Simulation summary

Q: What does DFT-PBEsol give for Mo(Fe) (next to 12 Ni) in MnFe3Ni8 (space group F222) (on 1 of 9 sublattice sites)?
A: The density of states within about 0.4 eV of the Fermi level is 1.098 states/eV per atom, the spin polarisation near the Fermi level is -23.71 %, the net spin moment of the cell is 41.63 μB and the largest spin moment on one atom is 2.805 μB.

Q: What does WC give for neutral Hg(S) (next to 4 Zn) in HgZn4S5 (space group I-4) (30-atom supercell)?
A: The theoretical widest gap near the Fermi level is 1.987 eV and the theoretical gap between filled and empty levels is 0.240 eV.

Q: What does DFT-HSE06 give for S(N) in Hf2InN (space group R-3m) (on 1 of 7 sublattice sites)?
A: The density of states within about 0.4 eV of the Fermi level is 0.318 states/eV per atom.

Task: estimate the DFT-r2SCAN result for Rb2ReBr6(111) (space group Fm-3m) (12.1-Å-thick slab) (remark: not the ground state).
Answer: largest spin moment on one atom 2.198 μB

Task: estimate the optB88-vdW result for S(Te) in VPt2Se4Te2 (space group C2/m) (on 1 of 6 sublattice sites).
Answer: density of states within about 0.4 eV of the Fermi level 0.452 states/eV per atom, spin polarisation near the Fermi level 46.88 %, net spin moment of the cell 3.549 μB and largest spin moment on one atom 1.754 μB

Q: What does rev-vdW-DF2 give for Te(Pb) in rock-salt lead selenide (on 1 of 16 sublattice sites) (remark: doubtful)?
A: The substitution energy is 1.79 eV.

Q: What does DFT-PBEsol give for Nb2Co3Cu(110) (space group Ama2) (8.5-Å-thick slab)?
A: The theoretical band gap is 0.00 eV.

Q: What does HSEsol give for neutral Ba(In) in BaIn2S2Se2 (space group Cccm) (28-atom supercell)?
A: The theoretical widest gap near the Fermi level is 2.283 eV, the theoretical gap between filled and empty levels is 0.000 eV, the net spin moment of the cell is 1 μB and the largest spin moment on one atom is 0.229 μB.

Task: estimate the SevenNet-0 (machine-learned potential) result for neutral V(Cd) in TiHg2Cd (space group P4/mmm) (32-atom supercell, elemental reference states).
Answer: formation energy 0.17 eV

Q: What does r2SCAN+rVV10+SOC give for thallium bromide(11-20) (space group P63/mmc) (11.2-Å-thick slab)?
A: The theoretical band gap is 1.99 eV.
Experiment gives bulk TlBr (cubic, Pm-3m) a band gap of 2.64 eV (4.2 K).

Q: What does DFT-HSE06 give for the (101) surface of V3B2 (space group P4/mbm) (7.9 Å film) (remark: doubtful: it includes the strain energy of another functional's geometry)?
A: The surface energy is 4.24 J/m².

Task: estimate the DFT (LDA) result for Mg(Ag) (next to 5 Ag and 7 Al) in Ag4Al5 (space group C2/m) (on 1 of 12 sublattice sites).
Answer: density of states within about 0.4 eV of the Fermi level 0.332 states/eV per atom

Q: What does optB86b-vdW give for neutral V(O) (site 3 of 8) in Mg3Zn5O8 (space group R3m) (48-atom supercell, elemental reference states) (remark: doubtful: it includes the strain energy of another functional's geometry)?
A: The formation energy is 6.55 eV.

Q: What does MACE-MPA-0 (machine-learned potential) give for CoIn2 (space group I4/mcm)?
A: The shear modulus (Hill average) is 43.08 GPa, the Young's modulus (Hill average) is 107.8 GPa, the elastic constant C11 is 139.7 GPa, the elastic constant C12 is 65.00 GPa, the elastic constant C13 is 36.43 GPa and the elastic constant C33 is 106.7 GPa.

Task: estimate the mBEEF result for Co3Ni(111) (space group Pm-3m) (8.0-Å-thick slab).
Answer: work function 4.87 eV

Task: estimate the WC result for neutral V(Sn) in Ti3SnN (space group Cmcm) (30-atom supercell).
Answer: density of states within about 0.4 eV of the Fermi level 0.721 states/eV per atom

Q: What does DFT-r2SCAN give for HfPTe (space group Immm)?
A: The density of states within about 0.2 eV of the Fermi level is 0.090 states/eV per atom.

Q: What does HISS give for Fe2AgS3 (space group P21/c)?
A: The theoretical band gap is 0.00 eV.

Task: estimate the SevenNet-l3i5 (machine-learned potential) result for Cr3MoC2 (space group Fmm2).
Answer: formation energy 0.00 eV per atom

Task: estimate the DFT (LDA) result for Cs2SnCl4Br2(100) (space group I4/mmm) (3.8-Å-thick slab).
Answer: theoretical smallest direct gap 2.489 eV

Q: What does r2SCAN+D3(BJ)-ATM give for K2HgSeTe(100) (space group P21/m) (15.9-Å-thick slab)?
A: The ionization potential is 4.03 eV.

Task: estimate the optB88-vdW result for Mg2AgGaSe4 (space group I-42m).
Answer: mean electron effective mass 0.14 electron masses

Task: estimate the r2SCAN+rVV10 result for neutral O(i) in NiCu5In2 (space group P4/mmm) (32-atom supercell, elemental reference states).
Answer: formation energy -0.55 eV

Task: estimate the PET-MAD-S 1.6 (machine-learned potential) result for KZrF5(100) (space group Immm) (10.4-Å-thick slab).
Answer: surface energy 0.38 J/m²